Simulation summary

otherwise hydrogen-terminated Si(111) surface, gain peak (mostly the Si-H stretch of SiH bonded to three Si) in the infrared difference spectrum (after less before, reacting groups only, field normal to the surface, 20 cm-1 line width) of the step B2H6(g) → BH3* + BH3(g) (at two neighbouring top atoms (bare Si and bare Si)), 1.2 nm² cell
functional: r²SCAN+rVV10
remark: not checked against measurements; the product may have lower forms
per-cell gain in infrared absorption intensity, given as that of one equally tall line: 9.1 km/mol